{"formula": "Np1 O6 Sr1 Ti1", "sg": "P-31c", "xc": "r²SCAN+U", "enthalpy of formation [eV/atom]": -3.20}
{"formula": "SrSbBr", "sg": "P21/m", "xc": "r²SCAN+rVV10", "enthalpy of formation [eV/atom]": -1.66}
{"formula": "Nb1 Pd1 Pt1 Ru1", "sg": "Pmmm", "xc": "r2SCAN meta-GGA", "enthalpy of formation [eV/atom]": -0.44}
{"formula": "Cu1 Ga3 Y1", "sg": "I-4m2", "xc": "r2SCAN meta-GGA", "enthalpy of formation [eV/atom]": -0.53}
{"formula": "Cs2AgYBr6", "sg": "Fm-3m", "xc": "r²SCAN+rVV10", "enthalpy of formation [eV/atom]": -1.82}
{"formula": "Cs2 Mg1 S2", "sg": "Ibam", "xc": "r²SCAN+rVV10", "enthalpy of formation [eV/atom]": -1.55}
{"formula": "Cu1 Ga2 Mg3", "sg": "Pnma", "xc": "r2SCAN meta-GGA", "enthalpy of formation [eV/atom]": -0.15}
{"formula": "Ag1 O12 Pu3 Rb4", "sg": "I4/m", "xc": "r²SCAN+U", "enthalpy of formation [eV/atom]": -2.29}
{"formula": "Cs1 I8 Pb2 V1", "sg": "P-1", "xc": "r²SCAN+U+rVV10", "enthalpy of formation [eV/atom]": -0.84}
{"formula": "C11H10ClN3O", "sg": "P-1", "xc": "r²SCAN+rVV10", "enthalpy of formation [eV/atom]": -0.07}
{"formula": "Pt2 Rb1 S3", "sg": "P-3m1", "xc": "r²SCAN+rVV10", "enthalpy of formation [eV/atom]": -0.79}
{"formula": "Si23 Zn1", "sg": "Pm-3n", "xc": "r2SCAN meta-GGA", "enthalpy of formation [eV/atom]": 0.12}
{"formula": "Co4 Fe3", "sg": "I4/mmm", "xc": "r2SCAN meta-GGA", "enthalpy of formation [eV/atom]": -0.19}
{"formula": "Cl2 Cr2 S1 Se1", "sg": "Pmm2", "xc": "r²SCAN+rVV10", "enthalpy of formation [eV/atom]": -1.22}
{"formula": "Co1 Rh1 Ti2", "sg": "P4/mmm", "xc": "r2SCAN meta-GGA", "enthalpy of formation [eV/atom]": -0.60}
{"formula": "Al1 Co5", "sg": "P-62m", "xc": "r2SCAN meta-GGA", "enthalpy of formation [eV/atom]": -0.07}
{"formula": "Ag3 Al2 Zr2", "sg": "Cmmm", "xc": "r2SCAN meta-GGA", "enthalpy of formation [eV/atom]": -0.21}
{"formula": "B1 Ge1 La2 Rh6", "sg": "Pmmn", "xc": "r2SCAN meta-GGA", "enthalpy of formation [eV/atom]": -0.67}
{"formula": "Ta3TeI7", "sg": "P3m1", "xc": "r²SCAN+rVV10", "enthalpy of formation [eV/atom]": -0.55}
{"formula": "La1 Mg1 Rh1 Si2", "sg": "I-4m2", "xc": "r2SCAN meta-GGA", "enthalpy of formation [eV/atom]": -0.78}
{"formula": "Al8 La1 Sr3", "sg": "P3m1", "xc": "r2SCAN meta-GGA", "enthalpy of formation [eV/atom]": -0.32}
{"formula": "Fe3NiIr2", "sg": "Cmmm", "xc": "r2SCAN meta-GGA", "enthalpy of formation [eV/atom]": -0.13}
{"formula": "Cl4 Cs1 F2 Sb1", "sg": "P42/m", "xc": "r²SCAN+rVV10", "enthalpy of formation [eV/atom]": -1.82}
{"formula": "K4Ge(P2S6)2", "sg": "C2/c", "xc": "r²SCAN+rVV10", "enthalpy of formation [eV/atom]": -0.79}